When a (1 1 0)-oriented surface of zincblende beryllium oxide (8.1 Å film) is calculated with LDA, the ionisation energy is 7.50 eV.
We ran MACE-MPA-0 (machine-learned potential) on Sr$_3$InO (P6$_3$/mmc, no. 194) and found that its cell volume per atom is 29.1 Å3/atom.